Computed values

[HSE06] Rb2KNb3O9 (P3m1, no. 156), at 3 GPa: theoretical band gap = 3.90 eV
[r²SCAN] Cd8Mg2SeSTe8 (P1, no. 1), at 3 GPa: V/N = 31.1 A^3/atom
[PBEsol+SOC] DyAgCu4 (F-43m, no. 216), -2% biaxial strain parallel to (111) (remark: doubtful): N(E) within ~0.2 eV of EF = 1.460 states/eV per atom
[OFR2] Mn4Co3Pt (P4/mmm, no. 123) (remark: doubtful: it includes the strain energy of another functional's geometry): formation energy from the elements = -0.17 eV atom⁻¹
[N12-SX] In2AlP2As (Cm, no. 8), lattice fixed to that of In2GaP2As: theoretical Eg (direct) = 1.880 eV
[r²SCAN] CoNiPd4 (Amm2), on the lattice of IrNiPd4: N(E) within ~0.2 eV of EF = 0.837 states/eV per atom, spin polarization ratio near the Fermi energy = -63.59 %, maximum site-projected spin moment = 2.281 Bohr magnetons
[PET-OMat-S (machine-learned potential)] NiCuZn2Se4 (I-42m, no. 121): formation energy from the elements = -0.37 eV atom⁻¹
[PBEsol] La3NbO7 (Pnma, no. 62), -1.2% biaxial strain parallel to (100): hole effective mass (harmonic mean over directions) = 2.284 m_0, strain energy = 2.564 meV atom⁻¹, mean in-plane stress σ∥ (positive = tensile) = -2.319 GPa
[evGW@r2SCAN] BaPbHgO2I2 (Cm, no. 8): theoretical band gap = 4.16 eV
[LDA] CaZn (Cmcm, no. 63), under +3.6% shear between [100] and [010] (remark: doubtful): mean carrier speed at the Fermi energy = 4.434 10⁵ m/s
[rev-vdW-DF2] BaVI4 (P2/m): formation energy from the elements = -1.33 eV atom⁻¹
[HSE12s] IrSn2 (Fm-3m): N(E) within ~0.2 eV of EF = 0.351 states/eV per atom, mean carrier speed at the Fermi energy = 9.071 10⁵ m/s, modulus of rigidity (Hill average) = 37.78 GPa, E_VRH = 103.8 GPa, single-crystal elastic constant C11 = 191.9 GPa, single-crystal elastic constant C12 = 108.2 GPa